First-principles data

We ran r2SCAN on a Ga dangling bond (backed by three N) with added S near the interface of SiO2 on the polar faces of GaN (0.7 Å into the GaN from interface 1, the Ga face, (0001), of GaN against SiO2) (remark: one site in one model; the site was built around H, so may be tight; a lower structure may be missing; the passivant also bonds to other atoms; not checked against measurements) and found that its sulfur binding energy (positive when bound, relative to the free atom) for a charge-conserving reaction at q = +1 is 2.86 eV, its sulfur binding energy (positive when bound, relative to the free atom) for a charge-conserving reaction at q = 0 is 3.70 eV, its sulfur binding energy (positive when bound, relative to the free atom) for a charge-conserving reaction at q = -1 is 5.64 eV, its S BE w.r.t. isolated atom (Fermi level at GaN VB maximum, positive = bound) is 2.86 eV, its BE w.r.t. free S atom (positive = bound, midgap EF in GaN) is 2.86 eV and its S binding energy Eb (free-atom reference, positive if bound, EF at the GaN CBM) is 4.94 eV.

We ran HISS on a V_O–S complex near the m-HfO2(001)/a-SiO2 interface (0.2 Å into the monoclinic HfO2 from interface 1) (remark: one site in one model; the defect moves or rebonds away from this site; includes a wider rearrangement of the stack; not checked against measurements) and found that its sulfur binding energy (positive when bound, relative to the free atom) for a charge-conserving reaction at q = +2 is 0.79 eV, its sulfur binding energy (positive when bound, relative to the free atom) for a charge-conserving reaction at q = +1 is 4.33 eV and its binding energy (positive if bound) relative to a free S atom (Fermi level at the VBM of monoclinic HfO2) is 0.79 eV.

We ran r2SCAN on V_O–S complex near the a-HfO2/a-In2O3 interface (6.5 Å into the amorphous In2O3 from interface 1) (remark: one site in one model; not checked against measurements) and found that its sulfur binding energy (positive when bound, relative to the free atom) for a charge-conserving reaction at q = 0 is 4.89 eV.